monoclinic BiBrCl5Tl [C2/m, No. 12] | vdW-DF3-opt2 | ρ: 4.77 g/cm3 | energy relative to the most stable decomposition products: 77 meV atom⁻¹
hexagonal As4ClNaO6 [P6/mmm, No. 191] | vdW-DF3-opt2 | ρ: 3.64 g/cm3 | energy relative to the most stable decomposition products: 51 meV atom⁻¹
trigonal As2SbY3 [P-3m1, No. 164] | r2SCAN+rVV10 | ρ: 5.72 g/cm3 | energy relative to the most stable decomposition products: 17 meV atom⁻¹ | crystal binding energy relative to isolated atoms: 5.33 eV per atom | electronic density of states at the Fermi level N(EF): 0.11 per eV per atom
tetragonal As3Hf2Si [P-4m2, No. 115] | GGA-PBEsol | ρ: 9.57 g/cm3 | electronic density of states at the Fermi level N(EF): 0.29 per eV per atom
orthorhombic BiMg2O6V [Cmcm, No. 63] | r²SCAN | ρ: 5.07 g/cm3 | energy relative to the most stable decomposition products: 6 meV atom⁻¹ | crystal binding energy relative to isolated atoms: 5.22 eV per atom [lab value: density 5.093 g/cm³ (single crystal, calculated from X-ray cell, single-crystal X-ray diffraction)]
monoclinic Na4O7V2 [C2, No. 5] | r²SCAN | ρ: 2.59 g/cm3 | energy relative to the most stable decomposition products: 45 meV atom⁻¹ | crystal binding energy relative to isolated atoms: 4.94 eV per atom
rhombohedral Al2C5Ta4Ti2 [R-3m, No. 166] | r²SCAN | ρ: 9.58 g/cm3 | energy relative to the most stable decomposition products: 55 meV atom⁻¹ | crystal binding energy relative to isolated atoms: 7.36 eV per atom | electronic density of states at the Fermi level N(EF): 0.30 per eV per atom
orthorhombic Ba8Ge8H3 [Cmm2, No. 35] | r2SCAN+rVV10 | ρ: 5.20 g/cm3 | energy relative to the most stable decomposition products: 34 meV atom⁻¹ | crystal binding energy relative to isolated atoms: 3.69 eV per atom | electronic density of states at the Fermi level N(EF): 0.41 per eV per atom
orthorhombic PdY [Cmcm, No. 63] | r²SCAN | ρ: 7.27 g/cm3 | energy relative to the most stable decomposition products: -62 meV atom⁻¹ | crystal binding energy relative to isolated atoms: 5.03 eV per atom | electronic density of states at the Fermi level N(EF): 0.65 per eV per atom
monoclinic O6PbSi2 [C2/c, No. 15] | r2SCAN+rVV10 | ρ: 5.26 g/cm3 | energy relative to the most stable decomposition products: 65 meV atom⁻¹ | crystal binding energy relative to isolated atoms: 5.63 eV per atom
β-Li3N [P63/mmc, No. 194], NM calculation | r2SCAN+rVV10 | ρ: 1.73 g/cm3 | crystal binding energy relative to isolated atoms: 2.88 eV per atom [lab value: Li3N (phase not stated): density 1.27 g/cm³ (hexagonal)]
hexagonal GaLaMg [P-62m, No. 189] | r²SCAN | ρ: 5.04 g/cm3 | energy relative to the most stable decomposition products: -45 meV atom⁻¹ | crystal binding energy relative to isolated atoms: 3.38 eV per atom | electronic density of states at the Fermi level N(EF): 0.14 per eV per atom
cubic HPd7Tl [F-43m, No. 216] | r²SCAN | ρ: 12.33 g/cm3 | crystal binding energy relative to isolated atoms: 3.80 eV per atom | electronic density of states at the Fermi level N(EF): 0.895 per eV per atom
cubic AlPtTa [F-43m, No. 216] | r²SCAN | ρ: 12.18 g/cm3 | energy relative to the most stable decomposition products: 26 meV atom⁻¹ | crystal binding energy relative to isolated atoms: 6.52 eV per atom
tetragonal Ge2Hf2LiMg [P-4m2, No. 115] | GGA-PBE | ρ: 8.22 g/cm3 | energy relative to the most stable decomposition products: 41 meV atom⁻¹ | crystal binding energy relative to isolated atoms: 4.38 eV per atom | electronic density of states at the Fermi level N(EF): 0.35 per eV per atom
monoclinic Bi3LaO6 [P2/c, No. 13] | r²SCAN | ρ: 7.71 g/cm3 | energy relative to the most stable decomposition products: 40 meV atom⁻¹ | crystal binding energy relative to isolated atoms: 4.67 eV per atom